Calculated properties

crystal	symmetry	system	functional	remark	result
VTaO4	I41md, #109	gap: own, wavelength: 633, thickness: 200	r²SCAN+U+rVV10 with independent particles and r²SCAN+U+rVV10's gap, where absorption reaches 1 per μm	by direct transitions alone, 0.12 eV above the indirect gap	photon energy at α = 1 × 10⁴ cm⁻¹ 1.35 eV
WNb5Li5O18	P1, #1	gap: HSE06, wavelength: 546, thickness: 500	r²SCAN with independent particles and HSE06's gap, where absorption reaches 1 per μm	-	photon energy at α = 1 × 10⁴ cm⁻¹ 5.42 eV
RhFeLi2O4	Imma, #74	gap: HSE06, wavelength: 193, thickness: 500	r²SCAN+U with independent particles and HSE06's gap, where absorption reaches 1 per μm	-	photon energy at α = 1 × 10⁴ cm⁻¹ 2.36 eV
TaDyN2S	P3m1, #156	-	r²SCAN with independent particles and G0W0's gap, where absorption reaches 1 per μm	by direct transitions alone, 0.78 eV above the indirect gap	photon energy at α = 1 × 10⁴ cm⁻¹ 2.58 eV
Rb2CuZnSiAs3	Pm	-	r²SCAN with independent particles and HSE06's gap, where absorption reaches 1 per μm	0.57 eV above the gap	photon energy at α = 1 × 10⁴ cm⁻¹ 1.56 eV
Mo16S31	R3m, #160	gap: HSE06, wavelength: 589, thickness: 500	r²SCAN+rVV10 with independent particles and HSE06's gap, where absorption reaches 1 per μm	by direct transitions alone, 0.10 eV above the indirect gap	photon energy at α = 1 × 10⁴ cm⁻¹ 1.15 eV
In2Cu2TeS3	C2, #5	-	r²SCAN with independent particles and HSE06's gap, where absorption reaches 1 per μm	-	photon energy at α = 1 × 10⁴ cm⁻¹ 1.11 eV
CuNaCs3SiAs3	P-6, #174	-	r²SCAN with independent particles and HSE06's gap, where absorption reaches 1 per μm	by direct transitions alone, 0.12 eV above the indirect gap	photon energy at α = 1 × 10⁴ cm⁻¹ 1.28 eV
GaSbHBr	P3m1	-	r²SCAN with independent particles and HSE06's gap, where absorption reaches 1 per μm	-	photon energy at α = 1 × 10⁴ cm⁻¹ 1.44 eV
GeTe2Se2S6O18F6	P-1, #2	gap: HSE06, wavelength: 589, thickness: 500	r²SCAN with independent particles and HSE06's gap, where absorption reaches 1 per μm	-	photon energy at α = 1 × 10⁴ cm⁻¹ 2.12 eV
Lu2Pb4O7	P-42m, #111	-	r²SCAN with independent particles and HSE06's gap, where absorption reaches 1 per μm	by direct transitions alone, 0.10 eV above the indirect gap	photon energy at α = 1 × 10⁴ cm⁻¹ 0.97 eV
AuCa2O3	C2/m, #12	-	r²SCAN with independent particles and HSE06's gap, where absorption reaches 1 per μm	by direct transitions alone, 0.10 eV above the indirect gap	photon energy at α = 1 × 10⁴ cm⁻¹ 2.36 eV
Cu2AgSr3O6	Cmcm, #63	gap: own, wavelength: 589, thickness: 50	r²SCAN+U with independent particles and r²SCAN+U's gap, where absorption reaches 1 per μm	by direct transitions alone, 0.06 eV above the indirect gap	photon energy at α = 1 × 10⁴ cm⁻¹ 1.04 eV
B4P4H16F4	Cm, #8	gap: HSE06, wavelength: 589, thickness: 500	r²SCAN+rVV10 with independent particles and HSE06's gap, where absorption reaches 1 per μm	by direct transitions alone, 0.02 eV above the indirect gap	photon energy at α = 1 × 10⁴ cm⁻¹ 6.93 eV
HgCu2SiTe2Se2	C2, #5	-	r²SCAN+rVV10 with independent particles and HSE06's gap, where absorption reaches 1 per μm	-	photon energy at α = 1 × 10⁴ cm⁻¹ 0.92 eV
Li6BP3O8	Pm, #6	-	r²SCAN with independent particles and HSE06's gap, where absorption reaches 1 per μm	-	photon energy at α = 1 × 10⁴ cm⁻¹ 1.58 eV
copper(I) phosphate	P-3m1, #164	-	r²SCAN with independent particles and HSE06's gap, where absorption reaches 1 per μm	by direct transitions alone, 0.55 eV above the indirect gap	photon energy at α = 1 × 10⁴ cm⁻¹ 2.43 eV
TaTl3Te4	I-43m, #217	-	an independent-particle absorption spectrum (r²SCAN+rVV10, shifted to HSE06's gap)	by direct transitions alone, 0.24 eV above the indirect gap	photon energy at α = 1 × 10⁴ cm⁻¹ 2.19 eV
calcium manganite	Pnma, #62	-	r²SCAN+U with independent particles and r²SCAN+U's gap, where absorption reaches 1 per μm	by direct transitions alone, 0.09 eV above the indirect gap	photon energy at α = 1 × 10⁴ cm⁻¹ 1.65 eV
Mg9Ca5LiP9S	P3m1, #156	gap: G0W0, wavelength: 589, thickness: 500	r²SCAN with independent particles and G0W0's gap, where absorption reaches 1 per μm	by direct transitions alone, 1.88 eV above the indirect gap	photon energy at α = 1 × 10⁴ cm⁻¹ 3.69 eV
boron nitride	F-43m, #216	-	r²SCAN with independent particles and HSE06's gap, where absorption reaches 1 per μm	by direct transitions alone, 4.84 eV above the indirect gap	photon energy at α = 1 × 10⁴ cm⁻¹ 10.65 eV
MnCuLu2O6	P21/c, #14	-	r²SCAN+U with independent particles and r²SCAN+U's gap, where absorption reaches 1 per μm	by direct transitions alone, 0.34 eV above the indirect gap	photon energy at α = 1 × 10⁴ cm⁻¹ 1.54 eV
ordered In1.2Ga0.8Te5	I-4, #82	-	an independent-particle absorption spectrum (r²SCAN+rVV10, shifted to HSE06's gap)	-	photon energy at α = 1 × 10⁴ cm⁻¹ 1.58 eV; static birefringence Δn (IPA) 0.732; spread of the absorption onset energy E_onset between polarisations 0.36 eV; independent-particle refractive index in the long-wavelength limit 3.60; ε_∞ (IPA) 12.99; theoretical maximum solar cell efficiency for a film 50 nm thick 18.1 %
Sn23O44	C2/m, #12	-	r²SCAN with independent particles and G0W0's gap, where absorption reaches 1 per μm	by direct transitions alone, 1.87 eV above the indirect gap	photon energy at α = 1 × 10⁴ cm⁻¹ 3.65 eV